First-principles data

PBE gives TiGdN2 in R-3m, no. 166 a modulus of rigidity of 135.9 GPa and a modulus of elasticity in tension of 332 GPa.
PBE gives MnZn2O4 in Imma, no. 74 a modulus of rigidity of 62 GPa and a modulus of elasticity in tension of 163 GPa.
r2SCAN gives ZnCdSc6N2 in Fm-3m, no. 225 a modulus of rigidity of 90 GPa and a modulus of elasticity in tension of 213 GPa.
r2SCAN predicts that Ir3ScB in Pm-3m, no. 221 has a modulus of rigidity of 131 GPa and a modulus of elasticity in tension of 337 GPa.
r2SCAN+rVV10 predicts that Cd2P6O17 in P2_1/c, no. 14 has a modulus of rigidity of 26 GPa and a modulus of elasticity in tension of 65 GPa.
r2SCAN predicts that Li2NbReAl2 in P4/nmm (no spin) has a modulus of rigidity of 35 GPa and a modulus of elasticity in tension of 80 GPa.
r2SCAN predicts that Be2NaRbF6 in P-1, no. 2 has a modulus of rigidity of 10.1 GPa and a modulus of elasticity in tension of 26.2 GPa.
PBE gives NbBeB in P-6m2 a modulus of rigidity of 210 GPa and a modulus of elasticity in tension of 482 GPa.
r2SCAN predicts that Zr3Li2Ge3 in P6_3/mcm, no. 193 (no spin) has a modulus of rigidity of 52 GPa and a modulus of elasticity in tension of 130 GPa.
r2SCAN predicts that WTi2B6 in P6/mmm, no. 191 has a modulus of rigidity of 245.6 GPa and a modulus of elasticity in tension of 575 GPa.
r2SCAN predicts that CsSnIO6 in P312 has a modulus of rigidity of 23 GPa and a modulus of elasticity in tension of 60 GPa.
r2SCAN+rVV10 predicts that Nb2Tl5S4Cl9 in Immm, no. 71 has a modulus of rigidity of 10 GPa and a modulus of elasticity in tension of 28 GPa.
r2SCAN predicts that SnLaSi in Cmcm, no. 63 has a modulus of rigidity of 35 GPa and a modulus of elasticity in tension of 90 GPa.
r2SCAN predicts that double perovskite BiKCs2F6 has a modulus of rigidity of 15 GPa and a modulus of elasticity in tension of 39 GPa.
r2SCAN gives In5IrLa in P4/mmm, no. 123 (no spin) a modulus of rigidity of 42.9 GPa and a modulus of elasticity in tension of 109 GPa.
r2SCAN+rVV10 predicts that Ag3Cs3C16Cl6 in Pm, no. 6 has a modulus of rigidity of 37 GPa and a modulus of elasticity in tension of 92 GPa.